DFT results

At the BEEF-vdW level, substitutional Bi on the Mo site (Bi_Mo) in W2TiMoS8 (space group P3m1) (on 1 of 4 sublattice sites) shows a density of states N(E) averaged over approximately E_F ± 0.4 eV of 0.249 states/eV per atom. According to r²SCAN, a neutral Mn-on-Pd antisite defect (Mn_Pd) (next to 4 Mn and 8 Pd) in MnPd6Al (space group P4/mmm) (32-site supercell, all Δμ = 0 relative to the elemental phases) has a defect formation enthalpy ΔH_f of -0.5 eV. According to GGA-PBEsol, the (11-20) surface of Nb4InC2Bi (space group P-6m2) (8.1 Å thick film) has an E_surf of 2.1 J/m2. According to LDA, Pb4O2SBr2 (space group C2/m) has a harmonic mean of the directional hole effective masses of 1.388 m_e. According to mBEEF, Au substituting for Pd (site 2 of 3) in Ca4Pd3Sb8 (space group P-4m2) (1 in 6) (remark: doubtful: it includes the strain energy of another functional's geometry) has a ΔE_sub of 0.7 eV. According to r²SCAN, a neutral Ti vacancy (V_Ti) (next to 5 Ge, 2 Nb, 5 Si and 2 Ti) in Ti3NbGe5Si3 (space group P2) (36-atom host supercell) has a mean outward NN displacement Δr around the defect of -0.024 angstrom and a greatest distance moved by any host atom of 0.178 angstrom. According to EAM (force field), the (001) surface of PdAg2 (space group I4/mmm) (17.8 Å thick film) has an E_surf of 0.9 J/m2. At the r²SCAN level, ordered In0.6Ga0.4P (space group I-4m2) shows a volume per atom of 23 Å³/atom. According to mBEEF, Cd substituting for Sb in LaPtSb (space group P63/mmc) (1 in 8) has a calculated energy gap between occupied and unoccupied states of 0.000 eV. According to r²SCAN, CdCo2F6 (space group P-31m) has a volume per atom of 13 Å³/atom. According to r2SCAN+SOC, substitutional Li on the Zn site (Li_Zn) in Cu6Zn (space group R-3) (on 1 of 4 sublattice sites) (remark: doubtful: it includes the strain energy of another functional's geometry) has a ΔE_sub of 0.2 eV. At the WC level, a neutral O vacancy (V_O) in Cs2TaOCl5 (space group I4mm) (36-site supercell, all Δμ = 0 relative to the elemental phases) (remark: doubtful: it includes the strain energy of another functional's geometry) shows a defect formation enthalpy ΔH_f of 5.5 eV. At the PET-OMat-S (machine-learned potential) level, Li2BaSrBi2 (space group C2/m) shows a B_0 of 26 GPa. According to GGA-PBEsol, the (100) surface of Ti5WZn2 (space group I4/mmm) (4.5 Å film) has a density of states N(E) averaged over approximately E_F ± 0.2 eV of 1.411 states/eV per atom. According to rev-vdW-DF2, CrSb3S8 (space group R-3m) has a volume per atom of 22 Å³/atom. At the r²SCAN level, the (11-20) surface of anti-CdCl2-type diyttrium carbide (7.1 Å thick film) shows a density of states N(E) averaged over approximately E_F ± 0.2 eV of 0.719 states/eV per atom. According to HSE, a neutral Ce vacancy (V_Ce) in rock salt cerium monoxide (32-atom host supercell) has a density of states N(E) averaged over approximately E_F ± 0.4 eV of 0.529 states/eV per atom. According to HSE, the (110) surface of CaYCu2Ga4 (space group Amm2) (3.6 Å thick film) (remark: doubtful: it includes the strain energy of another functional's geometry) has an E_surf of 1.0 J/m2. According to r²SCAN, the (010) surface of Ti2Pt3 (space group Cmcm) (7.1 Å thick film) has a density of states N(E) averaged over approximately E_F ± 0.2 eV of 0.606 states/eV per atom. According to HISS, substitutional Cd on the Ga site (Cd_Ga) in Ba2Mg2Ga (space group P-1) (on 1 of 6 sublattice sites) has a density of states N(E) averaged over approximately E_F ± 0.4 eV of 0.563 states/eV per atom. According to r²SCAN, substitutional Sb on the Nb site (Sb_Nb) in a sheet of HfNb2Se6 (on 1 of 6 sublattice sites) has a lattice constant a of 3.668 angstrom, a cell parameter along the b axis of 19.11 angstrom, a z_max − z_min of the atomic positions of 3.382 angstrom, a mean dopant-site bond length (CN = 6) of 2.728 angstrom and a relative change in area per atom of 3.821 %. At the vdW-DF2 level, a neutral Al-on-Ga antisite (6-fold site) in InGa2Al2N5 (space group I4mm) (50-atom cell, from the pure elements) (remark: doubtful: it includes the strain energy of another functional's geometry) shows a defect formation enthalpy ΔH_f of -3.3 eV. According to PET-OMAD-S (machine-learned potential), the (10-10) surface of NaICl2 (space group P63/mmc) (3.8 Å film) has an E_surf of 0.1 J/m2. According to mBEEF, ThOsSi3 (space group I4mm) has a density of states N(E) averaged over approximately E_F ± 0.4 eV of 0.345 states/eV per atom. According to HSE12s, the (001) surface of Li2O (space group Pnma) (5.8 Å film) has a calculated minimum direct band gap of 3.759 eV. According to r²SCAN, In6GaP5As2 (space group Cm) has a lattice constant a of 7.224 angstrom, a cell parameter along the b axis of 4.171 angstrom and a c of 24.02 angstrom. At the GGA-PBEsol level, substitutional Ni on the Cu site (Ni_Cu) in Sr2CuCrO3S (space group P4/nmm) (Ni doping level: 12.5%) shows a net spin magnetisation per cell of 23 μ_B and a highest spin magnetic moment among all atomic sites of 2.278 μ_B. At the GGA-PBEsol level, Ti3Nb3Ge2Si (space group P-62m) shows a lowest zone-centre optic mode frequency (negative when imaginary) of 133.2 1/cm. According to SOGGA, a neutral Ru-on-Ti antisite in TiRuGe (space group Pnma) (24-atom cell) has a density of states N(E) averaged over approximately E_F ± 0.4 eV of 0.600 states/eV per atom. At the r²SCAN level, Mg substituting for Cu (site 2 of 2) in Ni2Ag2Cu2Al9 (space group P3m1) (1 in 6) shows a lattice constant a of 4.192 angstrom, a c of 15.22 angstrom, a mean dopant-site bond length (CN = 11) of 2.725 angstrom and a change in cell volume per atom of 1.720 %. At the HISS level, the (010) surface of SrS3 (strontium trisulfide) (space group Aea2) (4.0 Å thick film) shows an E_vac − E_CBM of 2.5 eV. According to GGA-PBEsol, the (110) surface of MoPd2Ge3 (space group Pmc21) (10.0 Å film) has a density of states N(E) averaged over approximately E_F ± 0.2 eV of 0.465 states/eV per atom.